Computed values

An O atom (neighbours Ga at 1.85 Å (which has 5 O), Zn at 1.99 Å (3 O), In at 2.10 Å (6 O); 2.76 Å from the defect) at an O vacancy holding one H (charge +1; as H on metal; the missing O was bonded to 2 In and 2 Zn; nearest metals Zn at 1.8 Å, Zn at 1.8 Å, In at 2.6 Å, In at 2.7 Å and Ga at 2.8 Å) in amorphous InGaZnO₄ quenched at 270 K/ps was studied in LAK ΔSCF on r2SCAN geometries (remark: not checked against measurements; a learned potential made the glass; without the cell's charged background, about 0.2 eV higher per unit of positive charge), where its O 1s core-level binding energy shift relative to the O average in the defect-free film equals -0.06 eV.